r2SCAN meta-GGA run on Ba2OF2 (Ibam) finished: field gradient Vzz (Ba) = 17.9 ×10²¹ V/m², field gradient's asymmetry (Ba) = 0.04, quadrupole coupling size (Ba) = 102 MHz, highest NQR line (Ba) = 51.0 MHz, field gradient Vzz (O) = 1.77 ×10²¹ V/m², field gradient's asymmetry (O) = 0.29